Simulation summary

Task: estimate the MACE-MPA-0+D3(BJ) (machine-learned potential) result for a two-dimensional (2D) nanosheet of BiNO4 (Aem2) (1 layer).
Answer: cleavage energy 0.0 J/m2

Task: estimate the PET-MAD-S 1.6+D3(BJ) (machine-learned potential) result for a two-dimensional (2D) nanosheet of Sn3GeSSe7 (Cm) (1 layer).
Answer: cleavage energy 0.3 J/m2

Q: What does r2SCAN+D3(BJ) give for a two-dimensional (2D) nanosheet of ReWTe4 (P-1) (2 layers)?
A: The cleavage energy is 0.4 J/m2.

Q: What does r2SCAN+D3(BJ) give for a two-dimensional (2D) nanosheet of CoNbTe2 (P3m1) (1 layer)?
A: The cleavage energy is 0.5 J/m2.

Q: What does BEEF-vdW give for a two-dimensional (2D) nanosheet of SnGeTe3 (P-31m) (3 layers)?
A: The cleavage energy is 0.2 J/m2.

Task: estimate the HSE06+D3 result for a two-dimensional (2D) nanosheet of SnSSe (P2/m) (2 layers).
Answer: cleavage energy 0.2 J/m2

Q: What does MACE-MPA-0+D3(BJ) (machine-learned potential) give for a two-dimensional (2D) nanosheet of ThOHCl (R-3m) (2 layers)?
A: The cleavage energy is 0.4 J/m2.

Q: What does rVV10 give for a two-dimensional (2D) nanosheet of cadmium diiodide (P-3m1) (4 layers)?
A: The cleavage energy is 0.3 J/m2.